DFT results

Crystal & Symmetry & Case & Theory & Remark & Result \\
\hline
the fifth intermediate in the aqueous cleavage of the Si-N bond of Si(NH2)2-NH in the ring Si(NH2)2NH(SiH2NH) (a cluster model of silicon nitride) by water (helped by H3PO4) & - & 3 further explicit waters, etchant at 1 mol/L, associative path; at this point: adduct & ωB97M-V/SMD//B3LYP-D4 & - & Wiberg bond index of the Si–N bond to the leaving group 0.40; intrinsic atomic orbital (IAO) charge on the Si center 1.76 e; IAO charge q(N) of the leaving atom -0.96 e; Wiberg bond order (WBO) of the new silicon–oxygen bond 0.81 \\
amorphous Al$_{2}$O$_{3}$ surface with an OH density of 7.2 nm⁻² & - & bis(tert-butylimido)bis(dimethylamido)molybdenum adsorbed on a full inhibitor layer of acetylacetone (enol) (bound by Hacac + OH* → C5H7O2* + H2O; 3.6 per nm²), less one molecule per cell,, A = 1.11 nm² per cell & transition-state theory on r²SCAN+rVV10 & not checked against measurements; crowded by its periodic images; one patch of a glass that a learned potential made; the slab has a lower form; with estimated vibrations & activation energy of non-dissociative desorption at 250 °C (Arrhenius) 0.97 eV; log10 of the desorption prefactor of the molecularly adsorbed species in s⁻¹ at 250 °C 19.7; log10 of the molecular desorption rate constant in s⁻¹ at 150 °C 8.1; log10 of the molecular desorption rate constant in s⁻¹ at 250 °C 10.4; log10 of the molecular desorption rate constant in s⁻¹ at 350 °C 11.8 \\
isolated neutral Rh–W atom pair & - & lowest electronic state found, relative to the separated-atom limit & scalar-relativistic PBE0 & not checked against measurements; lacks spin-orbit coupling, which matters here & E$_{int}$ at R = 1.8 Å -0.822 eV; E$_{int}$ at R = 2 Å -2.643 eV \\
HfZrO4 & Pc & Co migration by the interstitial mechanism, an ordered alloy, path: the lowest for long-range travel along one line, charge 0 & hybrid DFT (HSE06) & a rival form or path lies close; the supercell may bias an open shell's anisotropy; not checked against measurements & lowest principal component of the activation elastic dipole tensor, transition state minus the orientation average of the ground state (positive if the crystal expands) 2.4 eV; middle principal value of the elastic dipole difference between the transition state and the orientational average of the ground state, positive for expansion 7.3 eV; largest principal value of the saddle-point elastic dipole tensor relative to the orientationally averaged ground-state dipole tensor (positive for lattice expansion) 13.7 eV \\
β-Si3N4(0001) with 6.0 OH and 6.0 NH per nm² & - & reaction C3H9Si* + H2O → C3H10OSi + H* at a full inhibitor layer of (dimethylamino)trimethylsilane (bound by SiMe3(NMe2) + H* → SiC3H9* + C2H7N; 2.0 per nm²), 1.50 nm² cell, gas at 10 Pa & transition-state theory on optB88-vdW//r²SCAN+rVV10 & r2SCAN+rVV10 missed its lab check on layers' densities and losses; the slab has a lower form & log₁₀ of the net reaction rate per surface site (s⁻¹) at 150 °C, side reactions ignored -13.2; log₁₀ of the net reaction rate per surface site (s⁻¹) at 250 °C, side reactions ignored -10.6; log₁₀ of the net reaction rate per surface site (s⁻¹) at 350 °C, side reactions ignored -8.8; log₁₀ of the net reaction rate per surface site (s⁻¹) at 450 °C, side reactions ignored -7.5 \\
the gas-phase reaction GaMe2(OMe) → GaMe(OMe) + Me & - & - & r²SCAN-D4//PBE0-D3(BJ) & not checked against measurements & bond dissociation enthalpy, ΔH_298 287.7 kJ/mol \\
surface reaction CH$_{3}$NH* → CH$_{2}$NH* + H* on the Al-terminated γ-TiAl(110) surface & - & - & optB88-vdW//rev-vdW-DF2 & not checked against measurements & reaction energy at infinite separation of the adsorbed species 0.34 eV \\
reaction Ta(CH3O)5(g) + 2 SiH3CH3(g) → TaSi2(s) + 5 CO(g) + 19/2 H2(g) + 2 CH4(g) & - & - & ωB97M(2) with measured sublimation enthalpies and rev-vdW-DF2's formation energy of the solid & the same calculation in ωB97M-V missed its lab check & Δ$_{r}$H(298 K) 6.81 eV \\